Calculated properties

## hexagonal PtErAs (P63/mmc, No. 194)
DFT (r2SCAN) results
mean Bader basin volume (Er): 15.0 Å³
mean Bader basin volume (Pt): 23.2 Å³
mean Bader basin volume (As): 20.6 Å³

## monoclinic AuPt3B (C2/m, No. 12)
DFT (r2SCAN) results
states at the Fermi level per eV per atom of its element (Pt 5d): 0.29
states at the Fermi level per eV per atom of its element (Au 5d): 0.12
states at the Fermi level per eV per atom of its element (B 2p): 0.15